First-principles data

1. CoNi6Ge (P-6m2), pair in the middle configuration: PET-OMat-S (machine-learned potential) interaction energy of the pair (negative for attraction) 0.011 eV
2. V3AsN (Cmcm), C_N, 1 of 6 replaced: mBEEF density of states within about 0.4 eV of the Fermi level 0.783 states/eV per atom
3. rubidium silanide (P21/m): GGA-PBEsol transverse speed of sound in a polycrystal 1.820 km/s, elastic Debye temperature 233.2 K
4. NaTlO2 (I41/amd), (101) surface, 12.8 Å film: OFR2 ionization energy 4.5 eV
5. MgBeGe2P3Sb (P1): r2SCAN+rVV10 volume 21 Å³/atom
6. Fe12Ga3Ge (Imm2): PET-OMat-S (machine-learned potential) bulk modulus 119 GPa
7. A15 V3Sn (Pm-3n): r²SCAN density of states within about 0.4 eV of the Fermi level 1.265 states/eV per atom
8. CsTl2NbTe4 (I-42m): r²SCAN hole mass (harmonic mean over directions) 0.538 m_e
9. As5P (Aem2): PET-MAD-S 1.6+D3(BJ) (machine-learned potential) (remark: doubtful: it relaxed to a cell whose proportions differ from the given one's by over 8%) formation energy 0.0 eV/atom
10. Zr2PdSi2 (Immm): HSE06 calculated band gap 0.0 eV
11. In5Al3Sb8 (Amm2), Te_Sb (site 4 of 6), 1 of 16 replaced: r²SCAN lattice constant a 4.536 Å, lattice constant b 9.149 Å, lattice constant c 25.65 Å, mean distance from the doped site to its 4 nearest neighbours 2.860 Å, change in volume per atom 1.098 %
12. BaSiSe3 (C2/m), (001) facet, d_slab = 21.3 Å: rev-vdW-DF2 calculated smallest direct gap 2.246 eV